Calculations on LiCu₂VSeS₃ (Cm) with HLE16 (remark: doubtful) yield an orientationally averaged electronic relative permittivity εr,∞ of 4.428 and an orientationally averaged refractive index in the long-wavelength limit of 2.104.
Calculations on CsRbSi2H4 (P1) with DFT-PBEsol yield an orientationally averaged electronic relative permittivity εr,∞ of 3.716 and an orientationally averaged refractive index in the long-wavelength limit of 1.928.
Calculations on BeMg₃S₄ (Cm) with DFT (r2SCAN) yield an orientationally averaged electronic relative permittivity εr,∞ of 4.048 and an orientationally averaged refractive index in the long-wavelength limit of 2.012.
Calculations on K₂CaH₃F (Immm) with AK13 yield an orientationally averaged electronic relative permittivity εr,∞ of 2.102 and an orientationally averaged refractive index in the long-wavelength limit of 1.450.
With DFT-PBEsol, we obtain for Sr₄SnS₅ (I4/mmm) (remark: doubtful) an orientationally averaged electronic relative permittivity εr,∞ of 8.183 and an orientationally averaged refractive index in the long-wavelength limit of 2.861.
With r²SCAN+D4, we obtain for GaN (R3m) an orientationally averaged electronic relative permittivity εr,∞ of 5.478, an orientationally averaged refractive index in the long-wavelength limit of 2.341 and a birefringence (ne − no) of 0.015. In the lab, GaN (P63mc) shows an electronic permittivity of 5.35. In the lab, GaN (wurtzite, P63mc) shows a refractive index of 2.3 (at 1550 nm).
Calculations on KLi₂SbSeS₃ (Cm) with DFT-PBEsol yield an orientationally averaged electronic relative permittivity εr,∞ of 4.978 and an orientationally averaged refractive index in the long-wavelength limit of 2.231.
With r²SCAN+D3(BJ)-ATM, we obtain for SrCdO₂ (Pnma) (remark: doubtful) an orientationally averaged electronic relative permittivity εr,∞ of 4.484 and an orientationally averaged refractive index in the long-wavelength limit of 2.118.
Calculations on Ba3Lu4O9 (R32) (+1% biaxial strain in the (0001) plane) with r²SCAN+D3(BJ) yield an orientationally averaged electronic relative permittivity εr,∞ of 4.007, an orientationally averaged refractive index in the long-wavelength limit of 2.002 and a birefringence (ne − no) of 0.035.
Calculations on Cd₄S₃Se (Pmm2) with SOGGA (remark: doubtful: the k-mesh, or the interpolation on it, may be too coarse) yield an orientationally averaged electronic relative permittivity εr,∞ of 6.973.
With DFT-PBEsol, we obtain for CsInBr3 (Imm2) an orientationally averaged electronic relative permittivity εr,∞ of 3.086 and an orientationally averaged refractive index in the long-wavelength limit of 1.757.
Calculations on SrCO₃ (P2₁/m) with DFT-PBEsol yield an orientationally averaged electronic relative permittivity εr,∞ of 2.792 and an orientationally averaged refractive index in the long-wavelength limit of 1.671. As measured, SrCO3 (Pnma) has a refractive index of 1.61 (at 589 nm).
Calculations on CaTlSeCl (R3m) with AK13 yield an orientationally averaged electronic relative permittivity εr,∞ of 4.063, an orientationally averaged refractive index in the long-wavelength limit of 2.016 and a birefringence (ne − no) of -0.133.
With r²SCAN+D3(BJ)-ATM, we obtain for BaSr₂Mg₂O₅ (C2/m) an orientationally averaged electronic relative permittivity εr,∞ of 3.655 and an orientationally averaged refractive index in the long-wavelength limit of 1.912.
Calculations on BaCdTiSe4 (P4/nbm) (on the lattice of BaZnTiSe4) with DFT-PBEsol yield an orientationally averaged electronic relative permittivity εr,∞ of 6.864, an orientationally averaged refractive index in the long-wavelength limit of 2.620 and a birefringence (ne − no) of -0.070.
With DFT (r2SCAN), we obtain for In2ZrF6 (C2/m) (-2% uniaxial strain along [100]) (remark: doubtful: the cell may not be fully relaxed) an orientationally averaged electronic relative permittivity εr,∞ of 3.213.
Calculations on Zn₂SSe (I-42d) with r²SCAN+D3(BJ)-ATM yield an orientationally averaged electronic relative permittivity εr,∞ of 5.914, an orientationally averaged refractive index in the long-wavelength limit of 2.432 and a birefringence (ne − no) of 0.003.
Calculations on Ga5P3As2 (Imm2) with DFT-PBEsol (remark: doubtful) yield an orientationally averaged electronic relative permittivity εr,∞ of 11.75, a direction-averaged lattice contribution to the thermal conductivity at 300 K of 30.99 W/(m·K), an average lattice thermal conductivity of the isotopically pure crystal at 300 K of 31.75 W/(m·K) and an orientationally averaged refractive index in the long-wavelength limit of 3.428.
Calculations on chalcopyrite AgAlSe₂ (+2% uniaxial strain along [001]) with DFT-PBEsol (remark: doubtful) yield an orientationally averaged electronic relative permittivity εr,∞ of 7.415 and an orientationally averaged refractive index in the long-wavelength limit of 2.723. Measurements on unstrained AgAlSe2 (chalcopyrite, I-42d) find a refractive index of 2.47.
Calculations on BaSrAlNbO6 (F-43m) with DFT-PBEsol yield an orientationally averaged electronic relative permittivity εr,∞ of 4.795, an orientationally averaged refractive index in the long-wavelength limit of 2.190 and a birefringence (ne − no) of 0.000.
Calculations on Na₂HgBr₃Cl (Amm2) with DFT-PBEsol yield an orientationally averaged electronic relative permittivity εr,∞ of 3.433 and an orientationally averaged refractive index in the long-wavelength limit of 1.853.
Calculations on Bi2ScAlO6 (R3) (-0.75% biaxial strain in the (0001) plane) with N12 yield an orientationally averaged electronic relative permittivity εr,∞ of 5.816, an orientationally averaged refractive index in the long-wavelength limit of 2.412 and a birefringence (ne − no) of -0.067.
With DFT-PBEsol, we obtain for Y₄GaN₅ (Immm) (remark: doubtful) an orientationally averaged electronic relative permittivity εr,∞ of 10.84 and an orientationally averaged refractive index in the long-wavelength limit of 3.293.
With PBEsol+D3(BJ), we obtain for Li₄HF₃ (Pm-3m) an orientationally averaged electronic relative permittivity εr,∞ of 2.368, an orientationally averaged refractive index in the long-wavelength limit of 1.539 and a birefringence (ne − no) of 0.000.